First-principles data

DFT-HSE06 gives one added water molecule (whole or as two hydroxyls) in amorphous In-Zn oxide (In:Zn = 5:1) (at a site beside a void where it rests at charge 0 as two hydroxyls, with O bonded to In at 2.17 Å, In at 2.30 Å, In at 2.34 Å, and O bonded to In at 2.17 Å, In at 2.32 Å, In at 2.58 Å, Fermi level at the conduction band minimum, against water vapour) (remark: a learned potential made the glass; not checked against measurements, and a related check on crystals missed; without dispersion; one site in one model) a formation energy (charge 0) of -0.95 eV. LC-ωPBE-D3(BJ)/SMD//B3LYP-D4 gives the H3PO4-assisted SiF3-NH2 + H2O reaction (aqueous Si–N cleavage, silicon nitride cluster model) (3 additional explicit water molecules, 1 M etchant, associative mechanism) (remark: this method missed its lab check) a Gibbs energy of the reactant complex relative to the separated reactants (25 °C) of 35.3 kJ/mol, a Gibbs energy of the first intermediate relative to the separated reactants (adduct, 25 °C) of 24.8 kJ/mol, a Gibbs energy of the second intermediate relative to the separated reactants (adduct, 25 °C) of -40.4 kJ/mol, a Gibbs energy of the third transition state relative to the separated reactants (Si-N breaks, 25 °C) of 13.3 kJ/mol and a Gibbs energy of the product complex relative to the separated reactants (25 °C) of -65.4 kJ/mol. B2GP-PLYP-D3(BJ)//ωB97X-D3(BJ) gives gaseous SbCl3(OH2) (name: aquatrichloroantimony) (remark: not checked against measurements) a vertical ionization energy of 10.24 eV, an adiabatic ionization energy of 9.64 eV, a vertical electron affinity of 0.23 eV, an adiabatic electron affinity (the anion is in loosely held pieces) of 1.93 eV and an anion vertical detachment energy (the anion is in loosely held pieces) of 3.93 eV. RPBE ΔSCF on r2SCAN+rVV10 geometries predicts that a surface Ru atom (bonded to 9 Ru, and to C of the adsorbate; level with the adsorbate-free surface's top heavy atom; one of 3 alike) beside reacted SiMe3(OEt) (split into C4H11OSi (on Ru) and CH3 (on Ru)) on bare Ru(0001) (coverage 0.99 per nm²) (remark: its lab check passed, but had no case like this; other products may be lower) has a core-level Ru 3d5/2 binding energy (from the Fermi level, calibrated to one measured line) of 279.74 eV and a core-level Ru 3d5/2 binding-energy shift (relative to the substrate's own line) of -0.26 eV. ωB97X-D3(BJ) predicts that gaseous SiH2Br (name: bromosilyl radical) has a Hirshfeld charge on the Si atom of 0.23 e, a Hirshfeld charge on each H atom of -0.06 e, a Hirshfeld charge on the Br atom of -0.11 e, a Hirshfeld spin population on the Si atom of 0.77, a Hirshfeld spin population on each H atom of 0.06 and a Hirshfeld spin population on the Br atom of 0.12. ωB97X-D3(BJ) gives gaseous AlF3(NCMe)⁻ (doublet, anion of: (acetonitrile)trifluoroaluminium) a Al-F distance (center to ligand) of 1.694 Å, a Al-N distance of 1.857 Å, a smallest F-Al-F angle of 109 degrees, a largest F-Al-F angle of 110 degrees, a smallest F-Al-N angle of 108 degrees and a largest F-Al-N angle of 112 degrees. PBEsol ΔSCF on r2SCAN+rVV10 geometries gives a surface In atom (bonded to 3 As; 0.7 Å below the surface's top heavy atom; one of 6 alike) of bare InAs(110) a core-level In 3d5/2 binding-energy shift (relative to the substrate's own line) of 0.29 eV. ωB97X-D3(BJ) predicts that the gas-phase silyl-transfer TS leading from the reactants WCl5 and SiH2Cl2 to the products W(SiHCl2)Cl4 and HCl (reaction path with 2S+1 = 2) has a H-Cl distance (forming bond) of 1.53 Å and a H-Cl Mayer bond order (forming bond) of 0.46. scalar-relativistic Hartree-Fock gives an isolated neutral Ga–Pd atom pair (lowest state found, impact parameter b = 0, vs. E_cm) (remark: not checked against measurements) a distance of closest approach (at 1 eV) of 1.874 Å, a distance of closest approach (at 3 eV) of 1.775 Å, a distance of closest approach (at 10 eV) of 1.572 Å, a distance of closest approach (at 30 eV) of 1.355 Å, a distance of closest approach (at 100 eV) of 1.102 Å and a distance of closest approach (at 300 eV) of 0.857 Å. rev-vdW-DF2 with spin-orbit coupling gives an antiparallel bilayer of MoSe2 on WSe2 midway between AbA BaB and AbA CbC stacking (planes listed from the bottom, A/B/C for anions, layers strained to share one in-plane unit cell, doped via symmetric top and back gates, Fermi-Dirac smearing of 300 K, atomic coordinates frozen) (remark: not checked against measurements) an electronic free energy relative to AbA BaB stacking with 3×10¹³ holes per cm² of 26.39 meV per unit cell, an electronic free energy relative to AbA BaB stacking with 1×10¹³ holes per cm² of 26.17 meV per unit cell, an electronic free energy relative to AbA BaB stacking with 0.3×10¹³ holes per cm² of 26.19 meV per unit cell, an electronic free energy relative to AbA BaB stacking with no carriers of 26.21 meV per unit cell, an electronic free energy relative to AbA BaB stacking with 0.3×10¹³ electrons per cm² of 26.28 meV per unit cell and an electronic free energy relative to AbA BaB stacking with 1×10¹³ electrons per cm² of 26.43 meV per unit cell. LAK ΔSCF on r2SCAN geometries gives a Hf atom (bonded to 4 O at 1.93 to 2.28 Å and 1 C at 2.38 Å; 2.5 Å into the monoclinic HfO2(001) from the electrode's outer plane) in a stack of monoclinic HfO2(001) between TaC(001) electrodes (remark: atoms' shifts narrowly missed their lab check; one small model of the interface; a final state screened by an electron from the metal, up to 1 eV under the poorly screened one; the oxide's binding energies are probably too high) a difference of the Hf 4f binding energy from that of gaseous HfF4 (the solid's counted from the Fermi level, and the gas's from the vacuum level) of -8.65 eV. RPBE + a wind-force scattering model gives the hop of a host Al atom into an adjacent Al vacancy in CuAl in C2/m (Al(2d) → Al(4i), d = 2.88 Å, Δr = (-0.12, 0, -0.5) in fractional coordinates, final site with shortest bond to Cu of 2.50 Å, monoclinic angle β = 125°) (remark: the same calculation in r2SCAN missed its lab check) an electron-wind coefficient K, the wind's effective charge times the resistivity (negative if pushed along the electron flow) (current along the jump) of -59 μΩ cm. rev-vdW-DF2 gives the band of the Mo-O stretch of O bonded to Ge and Mo (mixed with the Ge-O stretch of O bonded to Ge and Mo; one mode per cell) at the reacting site after the step O-H* + MoO2Cl2 → O-MoO2Cl* + HCl on Ge(100)-(2×1), with one OH and one H on each dimer, and every OH on the same side of the row (1.3 nm² cell) (remark: the product may have lower forms) a mean length of the stretching bonds of 1.855 Å. DFT-r2SCAN gives an O atom (bonded to 2 In and 2 Zn; 3.24 Å from the defect) at an O vacancy holding one H (charge -1; as H on metal; the missing O was bonded to 4 Zn; nearest metals Zn at 1.9 Å, Zn at 2.1 Å, Zn at 2.1 Å, Zn at 2.8 Å and Zn at 3.0 Å) in amorphous InGaZnO_x (In/Ga/Zn molar ratio 1/1/4) (remark: not checked against measurements; a learned potential made the glass; it may ionize in a larger cell; metals trap two of the electrons, and in HSE06 such forms are almost never as stable as charge +1; without the cell's charged background, about 0.2 eV higher per unit of positive charge; with the core hole its sign may differ) an initial-state O 1s binding-energy shift (relative to its element's mean in the defect-free film) of 0.20 eV and an initial-state O 1s binding-energy shift (relative to the same atom without the defect) of -0.24 eV. LAK on r2SCAN geometries predicts that a Zn atom (bonded to 4 O; 2.47 Å from the defect) at interstitial H (charge -1; as a hydroxyl; nearest metals In at 2.4 Å, Zn at 2.5 Å, Zn at 2.6 Å, Zn at 2.8 Å and Zn at 2.9 Å) in amorphous In-Zn oxide (In:Zn = 1:3) (remark: such values missed their lab check; a learned potential made the glass; it may ionize in a larger cell; metals trap two of the electrons, and in HSE06 such forms are almost never as stable as charge +1; includes a lasting rearrangement of the glass) has a quadrupole coupling C_Q of ⁶⁷Zn of -21.4 MHz. ωB97M-V/SMD//B3LYP-D4 with no outer waters gives aqueous [Mo(H2O)6]³⁺ (octahedral, quartet) a Wiberg bond order from Mo to water of 0.38.